Formula & Symmetry & Case & Theory & Substitution energy E_sub [eV] \\
\hline
barium titanium molybdenum oxide Ba2TiMoO6 & I4/mmm & sulfur dopant on an oxygen site, 1 out of 18 & DFT (r2SCAN) & 4.21 \\